Computed values

titanium impurity diffusion along the Σ7 [-111](321) STGB of FCC aluminum by RPBE (remark: the same calculation in r2SCAN missed its lab check) → Em(Ti_i) along [-111], interstitial or interstitialcy 1.11 eV, Em(Ti_i) along [1-45], interstitial or interstitialcy 1.11 eV